| Compound | Space group | Functional | Remark | Calculated bandgap energy [eV] |
|---|---|---|---|---|
| PdNi$_2$Al | P4/mmm | HSE12 | doubtful: the cell isn't fully relaxed | 0.0 |